Computed values

Ru in place of one Si atom 2.7 Å below the Si-terminated hexagonal MoSi2(10-11) surface by rev-vdW-DF2 (remark: this method missed its lab check on pure metals) -> substitutional energy of Ru at the Si site (μ_Ru and μ_Si from the pure solids) 1.47 eV, E$_{segr}$ from a like site at 4.5 Å depth to this site (negative if exothermic) -0.63 eV
Si(100)-(2×1):Cl with one Cl per dimer atom, reaction Cl* + aniline → NHPh* + HCl, 1.18 nm² supercell by optB88-vdW//r²SCAN+rVV10 (remark: not checked against measurements) -> ΔE$_{rxn}$ (separated reactants → adsorbed products) 0.00 eV, reaction energy between isolated reactants and isolated products 0.25 eV, energy of desorption of the volatile product 0.25 eV